MoCrGaTe4 (P3m1)
functional: r2SCAN+rVV10
remark: the magnetic order is undecided
size of the spin polarisation at Fermi level: 99 %

NbBiSe4 (P3)
functional: r2SCAN+rVV10
remark: the magnetic order is undecided
size of the spin polarisation at Fermi level: 62 %

MoZrAlS5 (R-3m)
functional: r2SCAN+rVV10
size of the spin polarisation at Fermi level: 61 %

Fe4Ni2Pt (P4/mmm)
functional: r²SCAN
size of the spin polarisation at Fermi level: 53 %

Al3VZr2 (P63/mmc)
functional: r²SCAN
size of the spin polarisation at Fermi level: 53 %
lead of parallel spins over the best other order: 185 meV per magnetic atom